OsIr3Al4 (Im-3m), spin-orbit: if heavy
functional: the Boltzmann equation for a metal (r2SCAN, scaled by Ziman's formula, with PBEsol's spin-orbit correction)
phonon contribution to the resistivity at 77 K from Ziman's formula with the r2SCAN functional and any spin-orbit coupling (SOC) correction: 0.30 μΩ·cm

ScHf₂B₂N₂ (No. 166), spin-orbit: if heavy
functional: the Boltzmann equation for a metal (r2SCAN, scaled by Ziman's formula, with PBEsol's spin-orbit correction)
phonon contribution to the resistivity at 77 K from Ziman's formula with the r2SCAN functional and any spin-orbit coupling (SOC) correction: 0.86 μΩ·cm

TaNbN2 (P-6m2), spin-orbit: if heavy
functional: the Boltzmann equation for a metal (r2SCAN, scaled by Ziman's formula, with PBEsol's spin-orbit correction)
phonon contribution to the resistivity at 77 K from Ziman's formula with the r2SCAN functional and any spin-orbit coupling (SOC) correction: 2.70 μΩ·cm

Th₄C₃N (No. 166), spin-orbit: if heavy
functional: the Boltzmann equation for a metal (r2SCAN, scaled by Ziman's formula, with PBEsol's spin-orbit correction)
phonon contribution to the resistivity at 77 K from Ziman's formula with the r2SCAN functional and any spin-orbit coupling (SOC) correction: 5.66 μΩ·cm

ScHf₂TiN₄ (No. 65), spin-orbit: if heavy
functional: the Boltzmann equation for a metal (r2SCAN, scaled by Ziman's formula, with PBEsol's spin-orbit correction)
phonon contribution to the resistivity at 77 K from Ziman's formula with the r2SCAN functional and any spin-orbit coupling (SOC) correction: 1.68 μΩ·cm

Ta3W2Al (P4/mmm), spin-orbit: if heavy
functional: the Boltzmann equation for a metal (r2SCAN, scaled by Ziman's formula, with PBEsol's spin-orbit correction)
phonon contribution to the resistivity at 77 K from Ziman's formula with the r2SCAN functional and any spin-orbit coupling (SOC) correction: 6.92 μΩ·cm

Th₅Sn₃B (No. 193), spin-orbit: if heavy
functional: the Boltzmann equation for a metal (r2SCAN, scaled by Ziman's formula, with PBEsol's spin-orbit correction)
phonon contribution to the resistivity at 77 K from Ziman's formula with the r2SCAN functional and any spin-orbit coupling (SOC) correction: 24.26 μΩ·cm

Rb₃Au₃Zn₄ (No. 164), spin-orbit: if heavy
functional: the Boltzmann equation for a metal (r2SCAN, scaled by Ziman's formula, with PBEsol's spin-orbit correction)
phonon contribution to the resistivity at 77 K from Ziman's formula with the r2SCAN functional and any spin-orbit coupling (SOC) correction: 6.29 μΩ·cm